DFT results

MnPd$_6$In (Cmmm) was studied in DFT-r2SCAN (remark: doubtful: it includes the strain energy of another functional's geometry), where its ΔH$_f$ equals -0.42 eV per atom. Within DFT-r2SCAN, AlNi$_2$Cu$_5$ (C2/m) (remark: doubtful: it includes the strain energy of another functional's geometry) is found to have a ΔH$_f$ of -0.13 eV per atom. ZrSn$_3$Se$_8$ (P-3m1) was studied in rev-vdW-DF2, where its ΔH$_f$ equals -0.55 eV per atom. Within PET-OMAD-S (machine-learned potential), SrGaBi$_2$ (P4/mmm) is found to have a ΔH$_f$ of -0.45 eV per atom. Within DFT-PBEsol, ZrTiCu (P4/nmm) is found to have a ΔH$_f$ of -0.12 eV per atom. Li2LaSbTe3S (Pm) was studied in DFT-HSE06, where its ΔH$_f$ equals -1.12 eV per atom. Within DFT-r2SCAN, SrMoCO$_2$ (P4/mmm) is found to have a ΔH$_f$ of -1.47 eV per atom. CsRb$_2$ReO$_4$ (I-4) was studied in DFT-HSE06, where its ΔH$_f$ equals -1.59 eV per atom. BaAg$_2$GeSi (I4mm) was studied in DFT-r2SCAN, where its ΔH$_f$ equals -0.32 eV per atom. LiNbSe$_3$ (R-3) was studied in SCAN+rVV10, where its ΔH$_f$ equals -0.93 eV per atom. Sr$_3$Sc$_4$O$_9$ (R3) was studied in DFT-r2SCAN, where its ΔH$_f$ equals -3.57 eV per atom. Within r2SCAN+SOC, Ta6S (P-1) (remark: doubtful: it includes the strain energy of another functional's geometry) is found to have a ΔH$_f$ of -0.33 eV per atom. Within DFT-PBEsol, A15 Cr$_3$Os is found to have a ΔH$_f$ of 0.03 eV per atom. C7H6Bi2 (P21) was studied in r2SCAN+rVV10 (remark: doubtful: it includes the strain energy of another functional's geometry), where its ΔH$_f$ equals 0.23 eV per atom. Within DFT-HSE06, MnAu$_5$Sb (P4/mmm) (remark: doubtful: it includes the strain energy of another functional's geometry) is found to have a ΔH$_f$ of -0.08 eV per atom. Within r2SCAN+rVV10, Zr$_3$NbIn$_2$C$_2$ (P3m1) is found to have a ΔH$_f$ of -0.79 eV per atom. Within DFT-PBEsol, Li$_2$CdSiS$_2$Se$_2$ (Pc) is found to have a ΔH$_f$ of -0.89 eV per atom. CuPtNi$_2$Al$_2$ (Amm2) was studied in MACE-MPA-0 (machine-learned potential), where its ΔH$_f$ equals -0.51 eV per atom. Ta2W3Ga (Cmmm) was studied in DFT-PBEsol, where its ΔH$_f$ equals 0.05 eV per atom. Si$_2$H$_7$NS (Cc) was studied in r2SCAN+rVV10, where its ΔH$_f$ equals -0.24 eV per atom. Cs2Ca2AsSb (P4mm) was studied in DFT-r2SCAN, where its ΔH$_f$ equals -1.03 eV per atom. Within DFT-PBEsol, FrKGaAgCl$_6$ (F-43m) is found to have a ΔH$_f$ of -1.36 eV per atom. Ni$_2$TaAl (P4/mmm) was studied in DFT-r2SCAN, where its ΔH$_f$ equals -0.44 eV per atom. Hf2S2SeTe (Cm) was studied in rev-vdW-DF2, where its ΔH$_f$ equals -1.40 eV per atom. Within DFT-HSE06, Nb$_2$Pd$_2$GeSi (Pmc2$_1$) is found to have a ΔH$_f$ of -0.73 eV per atom. Within DFT-HSE06, KAgCrO$_4$ (I-4) is found to have a ΔH$_f$ of -1.37 eV per atom. Within DFT-r2SCAN, Ba$_7$Bi$_3$O$_2$ (I4/mmm) is found to have a ΔH$_f$ of -1.71 eV per atom. SnHg$_4$SeTe$_4$ (I4/mmm) was studied in DFT-PBEsol, where its ΔH$_f$ equals -0.14 eV per atom. Within SevenNet-l3i5 (machine-learned potential), Al2B3P4As (R3m) is found to have a ΔH$_f$ of -0.26 eV per atom. Within DFT-r2SCAN, Ag3InSnBi (R3) is found to have a ΔH$_f$ of 0.12 eV per atom. NpCuSe$_2$ (P2$_1$/c) was studied in PET-OMat-S (machine-learned potential), where its ΔH$_f$ equals -0.79 eV per atom. NiPdAu$_7$ (P-31m) was studied in DFT (LDA) (remark: doubtful: it includes the strain energy of another functional's geometry), where its ΔH$_f$ equals 0.04 eV per atom.